crystal & symmetry & functional & N(E) within ~0.2 eV of E$_{F}$ [states/eV per atom] \\
\hline
Tl$_{4}$IrS$_{4}$ & C2/m, No. 12 & optB88-vdW & 0.474 \\